DFT results

When a tetragonal HfV$_{2}$Ga$_{4}$(101) slab [I4/mmm] (4.0 Å film) is calculated with HSE, the density of states within about 0.2 eV of the Fermi level is 0.722 states/eV per atom.

When rhombohedral TiIr$_{2}$RhAl$_{4}$ [R-3m] is calculated with HSE (remark: not the ground state), the density of states within about 0.2 eV of the Fermi level is 0.259 states/eV per atom, the spin polarisation near the Fermi level is 56.87 % and the largest spin moment on one atom is 1.197 μB.

When a tetragonal Ti$_{2}$NbAl$_{5}$(100) slab [I4/mmm] (3.9 Å film) is calculated with HISS, the density of states within about 0.2 eV of the Fermi level is 0.739 states/eV per atom.

We ran r²SCAN on a film, in (10-10) orientation, of Mn$_{2}$AlO$_{6}$ (about 8 Å thick (on the ordered crystal's own axes)) and found that its density of states within about 0.2 eV of the Fermi level is 0.268 states/eV per atom, its spin polarisation near the Fermi level is 100 % and its largest spin moment on one atom is 2.695 μB.

When hexagonal IrCo [P-6m2] is calculated with HISS, the density of states within about 0.2 eV of the Fermi level is 0.498 states/eV per atom, the spin polarisation near the Fermi level is -51.81 % and the largest spin moment on one atom is 2.254 μB.

We ran BEEF-vdW on a rhombohedral Y$_{4}$SeS$_{2}$(11-20) slab [R-3m] (3.8 Å film) and found that its density of states within about 0.2 eV of the Fermi level is 1.047 states/eV per atom.

When an orthorhombic Mg$_{3}$ZrPt$_{2}$(110) slab [Pmc2$_{1}$] (7.4 Å film) is calculated with r2SCAN+SOC, the density of states within about 0.2 eV of the Fermi level is 0.552 states/eV per atom.

We ran GGA-PBEsol on a tetragonal AuHf(001) slab [P4/nmm] (12.5 Å film) and found that its density of states within about 0.2 eV of the Fermi level is 0.689 states/eV per atom.